DFT results

tellurium-doped 2H-WSe2 (P63/mmc) at a doping level of 6.7×10²⁰ atoms/cm³ (2.08% Se-site substitution), ordered uncharged dopants in a bulk layered crystal, r2SCAN+rVV10-optimized lattice of the undoped material, spin-orbit effects ignored; r2SCAN on r2SCAN+rVV10 geometries (remark: not checked against measurements); scattering potential of the dopant for conduction electrons (product of cell volume and r.m.s. matrix element, wave vector change 0.64 Å⁻¹, 0.01 eV from the band edge) 15 eV Å³
AlP (F-43m) with Se replacing 1.56% of the P atoms (3.8×10²⁰ cm⁻³), neutral dopants arranged periodically, fixed undoped r2SCAN cell, without spin-orbit interaction; TASK on r2SCAN geometries (remark: not checked against measurements); scattering potential of the dopant for conduction electrons (product of cell volume and r.m.s. matrix element, wave vector change 1.15 Å⁻¹, 0.00 eV from the band edge) 110 eV Å³
rutile GeO2 (P42/mnm) with Zr at 6.25% of the Ge positions and a dopant density of 2.2 × 10²¹ /cm³, neutral dopants arranged periodically, fixed undoped r2SCAN cell, without spin-orbit interaction; r²SCAN (remark: not checked against measurements); scattering potential of the dopant for conduction electrons (product of cell volume and r.m.s. matrix element, wave vector change 0.90 Å⁻¹, 1.89 eV from the band edge) 20 eV Å³
InSb (F-43m) with Tl replacing 3.12% of the In atoms (4.5×10²⁰ cm⁻³), neutral dopants in a periodic supercell, lattice constants fixed at the undoped r2SCAN+rVV10 values, without SOC; HSE06 on r2SCAN geometries (remark: not checked against measurements); scattering potential of the dopant for conduction electrons (product of cell volume and r.m.s. matrix element, wave vector change 0.83 Å⁻¹, 0.74 eV from the band edge) 67 eV Å³
GaAs (F-43m) with P replacing 3.12% of the As atoms (6.9×10²⁰ cm⁻³), neutral dopants arranged periodically, fixed undoped r2SCAN cell, without spin-orbit interaction; HSE06 on r2SCAN geometries (remark: not checked against measurements); scattering potential of the dopant for conduction electrons (product of cell volume and r.m.s. matrix element, wave vector change 0.96 Å⁻¹, 0.42 eV from the band edge) 12 eV Å³
Te-doped InAlP2 (P4̅m2), 1.56% Te_P, 3.4×10²⁰ cm⁻³, ordered alloy, periodic dopants in charge state q = 0, undoped lattice parameters from r2SCAN, w/o SOC; LAK on r2SCAN geometries (remark: not checked against measurements); scattering potential of the dopant for conduction electrons (product of cell volume and r.m.s. matrix element, wave vector change 1.11 Å⁻¹, 0.14 eV from the band edge) 98 eV Å³